Calculated properties

DFT (r2SCAN) predicts that a Ga atom (neighbours O at 1.82, 1.86 and 1.87 Å; H at 1.59 Å; nearest metal Zn at 3.11 Å; 1.59 Å from the defect) at interstitial H (charge -1; as H on metal; nearest metals Ga at 1.6 Å, Zn at 1.8 Å, Ga at 2.8 Å, Ga at 2.9 Å and In at 3.1 Å) in a-InGaZnO (In:Ga:Zn = 1:4:1) (remark: such values missed their lab check; a learned potential made the glass; usually not the lowest form at this charge; includes a lasting rearrangement of the glass) has a ⁷¹Ga C_Q of -12.4 MHz and a quadrupolar asymmetry parameter ηQ of 0.49. DFT (PBEsol) gives HfO2 (polar orthorhombic Pca2₁) doped with Sr on 3.12% of the cation sublattice and charge-balanced by vacancies on 1.56% of O sites (uniform switching with polar-spacer interchange, (001) film, ε_biax = +2%, one quasirandom Hf31SrO63 cell) (remark: the same calculation in r2SCAN+rVV10 missed its lab check; real films switch at far lower fields) an intrinsic Ec from the steepest slope of the path (forward) of 21.1 MV/cm and an intrinsic coercive field for backward switching, from the steepest slope of the energy path of 15.7 MV/cm. ωB97M-V/SMD//B3LYP-D4 predicts that the aqueous cleavage of the Si-N bond of Si(OPO(OH)2)(OH)2-NHSiH3 (a cluster model of nitride in phosphoric acid) by HF2⁻ with NH4⁺ (associative reaction path, 1 M etchant as a preformed complex, 3 added explicit waters) (remark: this method missed its lab check; ωB97M-V's Si-N barriers are far below those from measured etch rates) has a ΔG‡(25 °C, largest rise from reactants or any earlier minimum) of 19.6 kJ/mol and a decadic logarithm of the Eyring–Polanyi rate per bond in s⁻¹ at 25 °C with the pre-formed etchant complex at 1 mol dm⁻³ of 9.4. DD-PBE0 on HSE06 geometries predicts that Mo on the Al site (MoAl) in aluminum nitride (charge -1, spin 2, about C1 symmetry, nucleus: N with 3 Al at 1.82 to 1.84 Å and 1 Mo at 2.18 Å, 2.18 Å from the atom with the most spin) (remark: the sign means little, as η is near 1) has a ¹⁴N nuclear quadrupole coupling constant of 0.32 MHz. r²SCAN+rVV10 gives 2H-MoS2 (P63/mmc) with Cl on 1% of the S sites (3.7×10²⁰ cm⁻³) (bulk layered crystal, periodic array of neutral dopants, at the undoped r2SCAN+rVV10 lattice, site symmetry m) (remark: not checked against measurements; another form is close in energy, and other methods may prefer it) a mean Δa/a0 (free cell) of 0.038 %, a Δc/c upon cell relaxation of 0.042 %, a stress-free strain perpendicular to c of 0.035 %, a dopant lattice expansion coefficient β = (Δa/a)/N of 1.02 Å^3 and a calculated strain-induced band-gap shift (dopant lattice strain only) of 0.002 eV. rev-vdW-DF2 gives the reaction Sc(N(CH3)2)2* → Sc(N(CH3)2)* + N(CH3)2* on Sc/Si-terminated ScSi(010) (axes c < a < b) (remark: this method missed its lab check; the saddle has no imaginary mode on a rigid slab) an activation energy from the adsorbed reactant of 1.14 eV. rev-vdW-DF2 predicts that the ligand-loss step Al(CH3CH(CH2)CH3)3Cl(ad) → Al(CH3CH(CH2)CH3)2Cl(ad) + CH3CH(CH2)CH3(ad) on the Al-terminated Ni2Al3(10-11) slab (remark: an earlier saddle may be higher) has a r(Al···C) of the scissile bond in the transition structure of 3.16 Å, a magnitude of the TS imaginary frequency with the slab atoms held fixed of 46 cm^-1, a net adsorbate charge at the transition state from Bader analysis of -1.03 e and a ΔZPE‡ (forward) of 0.01 eV. RPBE ΔSCF on r²SCAN+rVV10 geometries gives a C atom (bonded to N and 5 Ta of the surface) of reacted CF2 (split into C (on N and Ta) and 2 × F (on Ta)) on bare, distorted (100) surface of cubic TaN (adsorbed at an areal density of 0.65/nm²) (remark: its lab check passed, but had no case like this; the thin slab distorts; the surface is metastable, as it has a lower form; the slab is probably too thin, so it may be 0.4 eV off; other products may be lower) a C 1s binding energy (referenced to the Fermi level, calibrated to one measured line) of 284.17 eV. binary-encounter-Bethe (BEB) theory on G0W0 levels//ωB97X-D3(BJ) gives gaseous TiCl2(NH3) (name: amminedichlorotitanium) (remark: not checked against measurements) a 8 eV total electron ionisation (EI) cross-section of 0.0903 Å², a 10 eV total electron ionisation (EI) cross-section of 0.358 Å², a 12 eV total electron ionisation (EI) cross-section of 1.09 Å², a 15 eV total electron ionisation (EI) cross-section of 3.43 Å², a 20 eV total electron ionisation (EI) cross-section of 6.76 Å² and a 30 eV total electron ionisation (EI) cross-section of 11.1 Å². r²SCAN+rVV10 gives the etch step (*O)2SiF2 + COF2(g) → (*O)SiF3 + *OCOF (COF2 breaking the Si-O back bond; once the site has reacted with 1 HF) on a-SiO2 (4.1 F/nm²) (attack on the 1.60 Å bond of the Si with pre-reaction bonds to F (1.56, 1.57 Å) and O (1.60, 1.60 Å), in a cell of 1.45 nm²) (remark: one patch of a glass that a learned potential made; one site of one small amorphous model; the surface is metastable, as it has a lower form) a Si-F distance at the transition state (a bond that the reaction forms) of 1.81 Å, a O-C distance at the transition state (a bond that the reaction forms) of 1.75 Å, a scissile F–C bond length in the transition structure of 1.71 Å, a scissile Si–O bond length in the transition structure of 1.74 Å and a lower limit on the imaginary-mode frequency νi at the saddle point of 297 cm^-1. r²SCAN+rVV10 predicts that the reaction ZnEt2 → ZnEt* + Et* (dissociative adsorption) on bare Ag(111) (1.15 nm² cell) has a ZPE contribution to the surface reaction barrier Ea, referenced to the adsorbed reactant of 0.00 eV, a ΔZPE of the transition state relative to the separated reactants of -0.03 eV, a zero-point energy correction to the adsorption energy before reaction of -0.03 eV and a difference in zero-point energy between the product and the separated reactants (product minus reactants) of -0.02 eV. hybrid DFT (HSE06) gives the complex formed by a vacant O site and N on the O site (VO–NO) in m-hafnia (3-fold Hf-coordinated O site (mean distance 2.08 Å) and 3-fold Hf-coordinated O site (mean distance 2.08 Å), total magnetic moment 0 μB for q = +3 and 1 μB for q = +2, metastable configuration for q = +2) (remark: one charge is never the lowest (negative U); the host also self-traps holes; such energies were too low in their lab check) a vertical emission energy for radiative hole capture at charge state +2 of 2.50 eV and a vertical absorption energy for exciting a valence band electron to the defect at charge +3 of 4.92 eV. r²SCAN+rVV10 predicts that SiH2(NHtBu)2 adsorbed on bare Ta(110) (coverage 0.81 per nm², reacted: split into SiC8H21N2 (on Ta) and H (on Ta), 1 Si-H bond opened) (remark: this method missed its lab check; other products may be lower) has an adsorption energy of the reacted state relative to the gas-phase molecule (negative if exothermic) of -4.06 eV. DFT (LDA) gives antipolar Pbca-HfO2 with 6.25% of the host cations replaced by magnesium and 3.12% of the oxygen sites left vacant to compensate (lattice-matched to the polar phase's (111) plane under +2% biaxial strain, own minimum-energy orientation, cation disorder from a single Hf30Mg2O62 SQS) (remark: not checked against measurements) a calculated band gap (counting any defect levels) of 3.87 eV. r²SCAN+rVV10//rev-vdW-DF2 gives the elementary step *SiCl3F → *SiCl2F + *Cl on the Si/Ti-terminated (131) facet of TiSi2 (C54 structure, a < b < c) (remark: the same calculation in rev-vdW-DF2 missed its lab check) an activation energy from the adsorbed reactant of 0.32 eV and an apparent activation energy relative to the gas-phase reactant of -0.48 eV. rev-vdW-DF2 gives the transition state for inward diffusion of N at CoSi(100) with mixed Co/Si termination (θ_N = 1.3 atoms/nm², between the lowest energy minima in the depth ranges 0–2.15 Å and 2.15–4.3 Å) a Δr_max (host atoms) of 0.67 Å and an elastic strain energy stored in the host lattice of 1.64 eV. DD-PBE0 on HSE06 geometries gives the complex formed by Sc on the Zr site and Ga on the Zr site (ScZr–GaZr) in monoclinic zirconium dioxide (spin-1/2 center with charge -1 and roughly C1 symmetry) (remark: this charge is never the stable one) a total spin population on the Ga atoms of -0.01 electrons, a total spin population on the O atoms of 1.03 electrons, a total spin population on the Sc atoms of -0.01 electrons and a total spin population on the Zr atoms of -0.02 electrons. hybrid DFT (HSE06) predicts that the complex formed by Mg on the B site and C on the N site (MgB–CN) in boron nitride (space group F-43m) (charge-state-specific ground-state geometry) (remark: not checked against measurements) has a relaxation volume ΔV_rel of the 0 charge state of 10.8 Å^3, a dE_f/dε for biaxial strain in the (001) plane, tension positive, q = 0 of -426 meV/%, a dE_f/dε for uniaxial stress ∥ [110] (ε > 0 in tension, q = 0, min. over orientations) of -248 meV/% and a strain sensitivity of the defect formation energy under [110] uniaxial tensile stress, signed maximum over orientations (q = 0) of -182 meV/%. rev-vdW-DF2 gives Si-terminated HfSi(210) (lattice constants b < c < a) with adsorbed SiIOCH3 an internal Si-I bond length of the adsorbate of 2.74 Å. r²SCAN+rVV10 gives the etch step (*GeH)(*Si)2Si(OH) + HCl(g) → (*GeH)(*Si)2SiCl + H2O(g) (HCl replacing OH) on Si0.5Ge0.5(100), with OH on each dimer's Si and H on its Ge, on alternate sides of the row (at the Si that starts bonded to O at 1.66, Si at 2.35, Si at 2.36 and Ge at 2.47 Å, whose 1.66 Å bond breaks, 1.22 nm² cell) (remark: its k-points omit Γ, so the gap may be too wide; one random arrangement of the alloy) an energy of the highest occupied state of the initial slab, referenced to vacuum of -4.73 eV, a pre-reaction lowest unoccupied energy level of the slab with respect to vacuum of -3.24 eV and a highest occupied orbital energy ε_HOMO of the slab relative to E_vac (post-step, any volatile product removed) of -4.92 eV. LAK on r²SCAN geometries predicts that an O atom (bonded to 2 In and 2 Zn; 2.98 Å from the defect) at an O vacancy holding two H (charge +2; as one H on metal and a hydroxyl; the missing O was bonded to 2 Ga and 1 Zn; nearest metals Ga at 1.7 Å, Zn at 2.1 Å, Ga at 2.9 Å, Ga at 3.1 Å and Zn at 3.3 Å) in a-InGaZnO (In:Ga:Zn = 1:2:1) (remark: such values missed their lab check; a learned potential made the glass; includes a lasting rearrangement of the glass) has a ¹⁷O quadrupole coupling constant (C_Q) of 1.74 MHz. DD-PBE0 on HSE06 geometries predicts that Re on Sn's site in rutile SnO2 (space group P42/mnm) (charge +2, spin 1/2, about D2h symmetry, nucleus: Sn with 6 O at 2.04 to 2.17 Å, 3.76 Å from the atom with the most spin, mean of 4 alike) has a spin-up minus spin-down electron count in the atom's Voronoi cell of 0.003 electrons. DD-PBE0 on HSE06 geometries gives the complex formed by Ga on the Al site and Ga on the Al site (GaAl–GaAl) in corundum (aluminum oxide) (charge +1, spin 1/2, about C1 symmetry, nucleus: Al with 6 O at 1.82 to 1.99 Å, 1.86 Å from the atom with the most spin) (remark: the isotropic part lacks core polarization) an isotropic hyperfine parameter a for ²⁷Al of -27.5 MHz and a ²⁷Al dipolar hyperfine coupling b (A∥ = a_iso + 2b) of 1.01 MHz. r²SCAN+rVV10 on rev-vdW-DF2 geometries gives an ordered monolayer of the alcohol C4H10O (R-OH → RO* + ½ H2, R = butyl) on bare Ir(111) (3.93 molecules per nm², 1 per cell) (remark: this kind of calculation missed its lab check; such changes were mostly too negative) a ΔWF upon coating of -1.05 eV.